First-principles data

Q: What does HSE06 on r²SCAN geometries give for a Ga atom (neighbours O at 1.81, 1.87 and 1.89 Å; nearest metal Zn at 3.01 Å; 1.7 Å from the defect) with the most spin in its sphere at an O vacancy (charge +1; the missing O was bonded to 2 Ga and 1 Zn; nearest metals Ga at 1.7 Å, Ga at 1.8 Å, Zn at 3.3 Å, Ga at 3.9 Å and In at 3.9 Å) in underdense amorphous InGaZnO4 of density 5.24 g/cm³ (remark: a learned potential made the glass; this form is never the stable one in HSE06)?
A: The s-channel spin population in the atom's projector augmented-wave sphere is 0.099 electrons, the p contribution to the atom's net spin in its projector augmented-wave (PAW) sphere is 0.105 electrons and the local d spin magnetization in the PAW sphere is 0.007 electrons.